Computed values

dissociative electron capture by gaseous CHFBrI to give CHBrI + F⁻; B2GP-PLYP-D3(BJ)//ωB97X-D3(BJ) (remark: not checked against measurements); Eth (thermochemical, 0 K) 1.08 eV
alpha-cristobalite SiO2 (101) surface carrying 4.9 × 10¹⁴ single silanols/cm², band of the Zr-Cl stretch of Cl bonded to Zr (mixed with the skeletal bend at Hf bonded to five O; one mode per cell) at the reacting site after the step Hf-O-H* + ZrCl4 → Hf-O-ZrCl3* + HCl (earlier: HfCl4 binds at O-H and loses Cl as HCl, then H2O replaces the grafted group's Cl with OH, releasing HCl (three times)), cell area 1.6 nm²; r²SCAN+rVV10 (remark: not checked against measurements; the product may have lower forms; less sure, as it couples to atoms that were held); per-cell infrared absorption intensity for light polarized normal to the surface 1.1 km/mol
ScAl (space group Pm-3m); r2SCAN; formation energy from the elements -0.48 eV/atom
a 6-atom Cu cluster on bare α-MoO3(010), lowest form found, unreacted with the surface; r²SCAN+rVV10 (remark: this method missed its lab check; may include a change of the surface itself; the program warned about an electronic state); binding energy per atom relative to isolated adatoms (positive = bound) 0.11 eV
amorphous HfO2 with 6.7 OH per nm², surface Hf atom (bonded to 6 O, and to S of the adsorbate; 3.3 Å below the adsorbate-free surface's top heavy atom) beside intact adsorbed MeSH, coverage 0.84 per nm²; HSE06 ΔSCF on r²SCAN+rVV10 geometries (remark: its lab check passed, but had no case like this; one small patch, and a learned potential made the glass; its calibration, in a metal, may not carry over; less sure for a transition metal in a compound); Hf 4f7/2 core-level binding energy (CLBE, from the surface's pre-adsorption vacuum level, aligned to one measured peak) 20.72 eV
N on O's site in amorphous InGaZnO4, at an O site originally bonded to Ga at 1.82 Å, Zn at 2.01 Å, In at 2.11 Å, Fermi level at the conduction band minimum, against ½N2 and ½O2; r2SCAN (remark: a learned potential made the glass; not checked against measurements, and a related check on crystals missed; a single hole may be bound too weakly; one site in one model); formation energy in charge state 0 4.57 eV
isolated system of one neutral niobium atom and one neutral palladium atom, lowest electronic state found, positive when Pd carries the partial positive charge; scalar-relativistic r²SCAN; dipole moment with the atoms 1.3 Å apart -1.00 D; dipole moment with the atoms 1.4 Å apart -1.25 D; dipole moment with the atoms 1.5 Å apart -1.44 D; dipole moment with the atoms 1.6 Å apart -1.62 D; dipole moment with the atoms 1.8 Å apart -2.00 D; dipole moment with the atoms 2 Å apart -2.18 D
Co (0001), bare, HfCl4 adsorbed on a full inhibitor layer of ethanol (bound by EtOH → C2H5O* + ½ H2; 5.4 per nm²), 1.47 nm² supercell; optB88-vdW//r²SCAN+rVV10 (remark: not checked against measurements; it binds more strongly between the inhibitors); molecular adsorption energy (negative if bound) -0.49 eV
otherwise adsorbate-free Si(001)(2×1), band of the bend of GeH bonded to three Si (4 modes per cell) at the reacting site before the step H* + H* → H2(g) (at neighbouring atoms of two dimers in one row (Ge-H and Ge-H)), cell area 2.4 nm²; r²SCAN+rVV10; position of the band's lowest-lying mode in the harmonic approximation 544 cm^-1; maximum harmonic wavenumber among the band's modes 579 cm^-1
a Ge dangling bond (backed by two Ge and one O) near the interface of GeO2 on Ge(001), 0.9 Å into the Ge from interface 1, total charge 0, reaction: Ge-H → H in one of that atom's back bonds; HISS (remark: one path at one site in one model; the bonds that change differ from those named; not checked against measurements); forward reaction barrier 1.62 eV; back-reaction barrier, Eb,rev 0.70 eV; energy change of the reaction (products minus reactants) 0.92 eV
Cl⁻ + Co(OH)⁺ ion-pair channel of gas-phase CoCl(OH) under electron impact; ωB97M-V//ωB97X-D3(BJ) (remark: not checked against measurements); Eth (thermochemical, 0 K) 8.90 eV
wurtzite gallium nitride, lead dopant on a gallium site, μ_tot(q = +1) = 0 μB, μ_tot(q = 0) = 1 μB; HISS (remark: such values missed their lab check); emission bandwidth at 0 K for hole capture by a center of charge 0 0.56 eV
zinc-blende ZnS(110), with one H2S for each top Zn, a third of them split into SH and H, surface Zn atom (bonded to 4 S; 2.0 Å below the surface's top heavy atom; one of 6 alike); PBEsol ΔSCF on r²SCAN+rVV10 geometries (remark: its lab check passed, but had no case like this; the surface is metastable, as it has a lower form); Zn 2p3/2 relative binding energy (substrate line set to zero) 0.11 eV
surface reaction *HF → *F + *H on the Ru(0001) surface already carrying 9.8 fluorine atoms per nm², surface cell area 1.02 nm²; optB88-vdW//rev-vdW-DF2 (remark: not checked against measurements; an adsorbed state may be short-lived); energy change of the surface reaction, each species adsorbed on its own 0.47 eV
a shorted capacitor of wurtzite AlN (0001) between NiAl(110) electrodes, 8 cation planes thick, CsCl-type NiAl strained to fit the film, abrupt single-domain model, planes counted from the interface that the polarization points away from; r²SCAN+rVV10 (remark: not checked against measurements; the electrode is strained by up to 6.0%); layer-projected DOS at the Fermi energy, cation layer 7 0.0024 per eV per cation; layer-projected DOS at the Fermi energy, cation layer 8 0.020 per eV per cation
CO2* → CO* + O* on Al/Sc-terminated Al3Sc(111); r²SCAN+rVV10//rev-vdW-DF2 (remark: not checked against measurements); energy change of the surface reaction, each species adsorbed on its own -1.35 eV
perovskite PbTiO3, (001) film at -3% biaxial strain, space group P4mm; r²SCAN+rVV10 (remark: not checked against measurements; functionals give different forms of the perovskite cell); effective number of nearest neighbors around Ti 4.7; maximum Ti displacement from the ideal position 0.37 Å; maximum O displacement from the ideal position 0.01 Å
gaseous MoCl5(NHMe)⁺, doublet, cation of: pentachloro(methylamido)molybdenum; ωB97X-D3(BJ) (remark: the ion is at best metastable); E_ZPE 1.655 eV
Ge(100)-(2×1), with one SH and one H on each dimer, and every SH on the same side of the row, recoil ejection of Ge(SH) from the surface, kick along the outward normal to the group Ge(SH) as a whole, which has 3 Ge-Ge bonds to the surface and whose Ge lies 2.38 Å below the highest atom, 1.28 nm² cell at 0 K, one trajectory after a recoil of 6.926 eV; r²SCAN molecular dynamics; Ge(SH) kinetic energy perpendicular to the surface at 173.52 fs 0.73 eV; Ge(SH) kinetic energy perpendicular to the surface at 219.72 fs 0.54 eV
gaseous GaH(OH2), name: aquahydridogallium; ωB97M-V//ωB97X-D3(BJ); ΔE_relax (cation, neutral geometry → cation geometry) -0.36 eV
amorphous indium gallium zinc oxide with an atomic ratio of In:Ga:Zn = 1:4:1, O atom (bonded to 1 In and 2 Ga; 3.06 Å from the defect) at an O vacancy holding one H (charge +1; as H on metal; the missing O was bonded to 3 Ga; nearest metals Ga at 1.8 Å, Ga at 2.0 Å, Ga at 2.2 Å, Ga at 3.1 Å and Zn at 3.1 Å); LAK on r²SCAN geometries (remark: such values missed their lab check; a learned potential made the glass); ¹⁷O quadrupole coupling C_Q (eQV_zz/h) 5.17 MHz
the reaction BHCl2* → BHCl* + Cl* on W(110); rev-vdW-DF2 (remark: this method missed its lab check); reaction barrier measured from the adsorbed reactant 0.08 eV; apparent activation barrier, referenced to the gas-phase reactant -2.39 eV
hydroxylated (-111) surface of monoclinic ZrO2 with 4.5 bridging OH groups per nm², surface O atom (bonded to H and Zr, and to Zr of the adsorbate; 0.2 Å above the adsorbate-free surface's top heavy atom) beside the adsorbed product of the step (O)2Zr(NMe2)2* + H2O → (O)2Zr(NMe2)(OH)* + HNMe2 (earlier: Zr(NMe2)4 binds at O-H and loses NMe2 as HNMe2, then the grafted group loses NMe2 as HNMe2 to another O-H), at a coverage of 0.75/nm²; r²SCAN on r²SCAN+rVV10 geometries (remark: the product may have lower forms); ground-state q_Bader(O) -1.31 e; final-state Bader charge of O, including the core-hole charge -0.83 e
wurtzite GaN with Zn on 8.33% of the cation sites and Hf on 8.33% of the cation sites, (0001) film at -2% biaxial strain, one quasi-random Ga40Zn4Hf4N48 cell; LDA (remark: not checked against measurements); electromechanical coupling coefficient k_t² 1.6 %
surface obtained by adding 1.4 Cl atoms per nm² to bare Cu(110), recoil ejection of Cl from the surface, PKA: outermost Cl with 2 Cl–Cu bonds to the surface, E_PKA = 4.014 eV, direction: outward normal, cell: 0.72 nm², temperature: 0 K, one trajectory; r²SCAN molecular dynamics (remark: the fragment may still share charge with the slab where its flight was stopped); local magnetic moment in the atomic spheres of the Cl at 13.04 fs 0.00 μ_B; local magnetic moment in the atomic spheres of the Cl at 24.44 fs 0.00 μ_B; local magnetic moment in the atomic spheres of the Cl at 40.91 fs 0.00 μ_B; local magnetic moment in the atomic spheres of the Cl at 57.68 fs 0.00 μ_B; local magnetic moment in the atomic spheres of the Cl at 81.7 fs 0.36 μ_B
polar orthorhombic ZrO2 with Si substituting for 3.12% of the cations, 0 GPa, Zr31SiO64 quasirandom supercell, single configuration; r2SCAN (remark: not checked against measurements); ⟨ε∞⟩ 4.98
a free-standing (100) film of 6 cation layers cut from non-polar orthorhombic (Pbcn) Hf0.5Zr0.5O2, indexed on a 4.9 × 5.7 × 5.2 Å cell, Hf and Zr in alternate planes, with 2 H2O taken up on each face per 30 Å² cell; PBEsol on r²SCAN+rVV10 geometries (remark: not checked against measurements; sensitive to the arrangement of H); absolute value of the vacuum-level discontinuity across the film 0.00 eV
amorphous TiO2 with 4.1 OH per nm², reaction MoCl5 → MoCl4* + Cl* at a full inhibitor layer of acetylacetone (enol) (bound by Hacac + OH* → C5H7O2* + H2O; 2.0 per nm²), 1.46 nm² cell; rev-vdW-DF2//r²SCAN+rVV10 (remark: not checked against measurements; in the adsorbed product the ligand only bridges to the surface; one patch of a glass that a learned potential made); energy change of reaction from isolated reactants to adsorbed products -1.18 eV
thermal ALD of NiSi2 on Si-terminated NiSi2(111) from Ni(CH2CHCH2)2, then Si3H8, doses: 10 Pa for 2 s then 100 Pa for 10 s, with 5 s purges; a mean-field microkinetic model on r²SCAN+rVV10//rev-vdW-DF2 (worse than guessing on published processes) (remark: this model missed its lab check; growth from the precursor alone may be false; the model has no sink for the precursor's carbon, so any that stays limits growth; saturation is unsure, as dense layers rebuild the surface; self-limited growth, off the film's composition); net Ni atom uptake per ALD cycle at 100 °C 6.2 atoms/nm²; net Si atom uptake per ALD cycle at 100 °C 4.7 atoms/nm²
reaction Mo((CH3)3CN)2(N(CH3)2)2* → Mo((CH3)3CN)2(N(CH3)2)* + N(CH3)2* on Mo(110) precovered with 9.1 NH per nm², surface cell area 1.75 nm²; optB88-vdW//rev-vdW-DF2 (remark: the same calculation in rev-vdW-DF2 missed its lab check on clean surfaces' barriers; the layer rearranges into a higher form than its reference, and a lower one may exist; it binds differently on the clean surface); ΔΔE_TS (covered − clean, each vs. gas phase) 3.66 eV
non-crystalline Ta2O5, one N2 molecule, at rest in the lowest-energy site of one cell, centered 2.55 Å from the nearest atom of the pristine glass, shortest contact N–Ta 2.50 Å; r²SCAN+rVV10 (remark: a learned potential made the glass); highest harmonic vibrational wavenumber of the guest in the rigid glass 2490 cm^-1; 2nd largest harmonic wavenumber of the guest species with the host immobilized 290 cm^-1; 3rd highest guest harmonic frequency in the frozen-host approximation 270 cm^-1; 4th largest harmonic wavenumber of the guest species with the host immobilized 240 cm^-1; 5th largest harmonic wavenumber of the guest species with the host immobilized 180 cm^-1; 6th largest harmonic wavenumber of the guest species with the host immobilized 140 cm^-1
reaction As(SiH3)2(g) → As(SiH3)(g) + SiH3(g); ωB97M-V//ωB97X-D3(BJ) (remark: not checked against measurements); BDE at 0 K 2.69 eV